First-principles data

## Si-C bond breaking by the HF/H₃O⁺ pair in the water-solvated Si(OH)F₂-CH₃ cluster model of a low-dielectric-constant organosilicate, 3 further explicit waters, etchant at 1 mol/L, its parts already together, associative path
ωB97M-V/SMD//B3LYP-D4 results
remark: this method missed its lab check
G(reactant complex) − G(separated reactants) at 25 °C: 25.9 kJ/mol
Gibbs free energy difference ΔG at 25 °C of transition state 1 (Si-F formation accompanied by H transfer) with respect to the sum of the isolated reactants: 49.1 kJ/mol
relative Gibbs energy of the intermediate adduct (25 °C, separated reactants taken as zero): 42.6 kJ/mol
Gibbs energy of the second transition state relative to the separated reactants, Si–O forms, Si–C breaks and H transfer, 25 °C: 149.6 kJ/mol
relative free energy of the product complex (PC) at 25 °C, with the sum of the isolated reactants set to zero: -62.3 kJ/mol

## polar orthorhombic (Pca21) ZrO2 with Sr on 3.12% of the cation sites, compensating vacancies on 1.56% of the O sites and uncompensated vacancies on 3.12% of the O sites, stress-free, one quasi-random Zr31SrO61 cell, uniform polarization reversal with oxygen crossing the cation planes, through Pbcm
LDA results
remark: not checked against measurements
barrier height for polarization switching: 117.0 meV per formula unit
end-point energy difference of the switching path (final minus initial) at fixed dopant arrangement: 11.3 meV per formula unit
c-axis spontaneous polarization, half the polarization change on switching: 64.2 μC/cm²

## amorphous In-Ga mixed oxide with a molar In-to-Ga ratio of 1:1, O atom (bonded to 2 In and 1 Ga; 3.76 Å from the defect) at interstitial H (charge -1; as H on metal; nearest metals Ga at 1.8 Å, In at 1.9 Å, In at 3.0 Å, In at 3.6 Å and In at 3.7 Å)
r2SCAN results
remark: such values missed their lab check; a learned potential made the glass; usually not the lowest form at this charge; includes a lasting rearrangement of the glass
oxygen-17 quadrupolar coupling C_Q: -3.54 MHz
ηQ: 0.83

## metal-insulator-metal stack of monoclinic (010) HfO₂ with (001) TiN electrodes, added O atom (bonded to 6 Ti at 2.18 to 2.21 Å; 4.2 Å into the electrode from the electrode's outer plane) at O on N's site (4.2 Å into the electrode from the electrode's outer plane) in a stack
r2SCAN ΔSCF results
remark: atoms' shifts narrowly missed their lab check; one small model of the interface; the stack has a lower, rebuilt form
O 1s core-electron binding energy (CEBE) from the Fermi level, with one-line calibration to experiment: 531.34 eV

## hydroxylated m-ZrO₂(1̄11) slab with 4.5 bridge-bonded OH per nm² of surface, N atom (in C4H13N2Si; bonded to 2 C and Si, and to Zr of the surface) of the adsorbed product of the step O-H* + SiH(NMe2)3 → O-SiH(NMe2)2* + HNMe2, coverage 0.75 per nm²
r2SCAN on r2SCAN+rVV10 geometries results
remark: the product may have lower forms
ground-state partial charge on N from Bader analysis: -1.49 e
final-state Bader charge of N, including the core-hole charge: -1.32 e
Bader electron gain ΔN of the adsorbate in response to core ionization (overestimates the transferred charge): 0.17

## indium on the hafnium site near the interface of a-HfO₂ on a-InGa₃Zn₂O₈, 5.7 Å into the amorphous HfO2 from interface 2, at a site bonded to 7 O
r2SCAN results
remark: one site in one model; the glass itself may hold the carrier; includes a wider rearrangement of the stack; involves a charge at which the stack's own anions bond to each other; not converged with the cell's size; the same calculation in HSE06 missed its lab check
(+1/-1) charge transition level above the VBM of amorphous InGa₃Zn₂O₈: 0.09 eV

## CH₃C(CH₂)OH* dissociation to CH₃C(CH)OH* + H* on the RuAl(110) surface exposing both Al and Ru
harmonic transition-state theory on rev-vdW-DF2 results
remark: this method missed its lab check on barriers
log₁₀ of the forward rate constant kf (s⁻¹) at 200 °C: 12.3
log₁₀ of the forward rate constant kf (s⁻¹) at 300 °C: 12.5
log₁₀ of the forward rate constant kf (s⁻¹) at 400 °C: 12.6
log10 of the reverse rate constant in s⁻¹ at 300 °C, per site at unit coverages: 8.0
log10 of the reactive sticking coefficient at 300 °C: 0.0

## Be-substituted Pbca Hf₀.₅Zr₀.₅O₂ (antipolar orthorhombic), Be/(all cations) = 3.12%, compensating O vacancy site fraction = 1.56%, clamped to the polar phase's (001) plane at 0% biaxial strain, in its own lowest orientation, one quasi-random Zr16Hf15BeO63 cell
r2SCAN+rVV10 results
O effective coordination number: 3.3
average bond length of O: 2.105 angstrom

## Al₄Sb₃As in P4̄3m, cubic, W substituting for Al, an ordered alloy, in the growth that favours it most, with chemical potentials relative to the elements of 0 eV for W and -0.48 eV for Al
r2SCAN+rVV10 with HSE06 band edges results
remark: not checked against measurements
formation energy in the +3 charge state with the Fermi level at the valence band maximum: 3.63 eV
formation energy in the +2 charge state with the Fermi level at the valence band maximum: 3.08 eV
formation energy in the +1 charge state with the Fermi level at the valence band maximum: 2.77 eV
formation energy in the 0 charge state with the Fermi level at the valence band maximum: 3.56 eV
formation energy in the -1 charge state with the Fermi level at the valence band maximum: 5.13 eV
formation energy in the -2 charge state with the Fermi level at the valence band maximum: 6.95 eV

## amorphous In-Ga-Zn oxide (In:Ga:Zn = 2:1:2), O atom (bonded to 2 In, 1 Ga and 1 Zn; 3.43 Å from the defect) at interstitial H (charge +1; as a hydroxyl; nearest metals Ga at 2.5 Å, Ga at 2.5 Å, Zn at 2.6 Å, In at 2.7 Å and In at 2.7 Å)
HSE06 on r2SCAN geometries results
remark: such values missed their lab check; a learned potential made the glass; includes a lasting rearrangement of the glass
oxygen-17 quadrupolar coupling C_Q: -2.08 MHz

## NH-terminated TiN(111) (1 ML of NH on the sites of the next N layer), surface N atom (bonded to H and 3 Ti, and to Mg of the adsorbate; 0.1 Å above the adsorbate-free surface's top heavy atom; one of 2 alike) beside the adsorbed product of the step N-H* + MgCp2 → N-Mg(C5H5)* + CpH, coverage 1.08 per nm²
r2SCAN on r2SCAN+rVV10 geometries results
remark: an idealized termination; the product may have lower forms
ground-state partial charge on N from Bader analysis: -1.62 e
final-state Bader charge of N, including the core-hole charge: -1.44 e

## Si, Au at a substitutional site complexed with Fe at an interstitial site, charge +1, spin 1, about Cs symmetry, nucleus: Au with 4 Si at 2.33 to 2.49 Å and 1 Fe at 2.59 Å, part of the defect, 2.59 Å from the atom with the most spin
DD-PBE0 on HSE06 geometries results
remark: may be spin-contaminated
∫(ρ↑ − ρ↓) dV over the atom's Voronoi cell: -0.125 electrons